DFT-r2SCAN predicts that an In atom (bonded to 5 O; 3.99 Å from the defect) at interstitial H (charge +1; as a hydroxyl; nearest metals Ga at 2.4 Å, Zn at 2.4 Å, Zn at 2.5 Å, Zn at 2.8 Å and Ga at 2.9 Å) in amorphous-phase InGaZnO$_{4}$ (remark: not checked against measurements; a learned potential made the glass; without the cell's charged background, about 0.2 eV higher per unit of positive charge; with the core hole its sign may differ) has an In 1s BE shift (initial state only) vs. mean In BE of the defect-free film of -0.17 eV and a defect-induced initial-state shift in the In 1s binding energy of the same atom of -0.02 eV.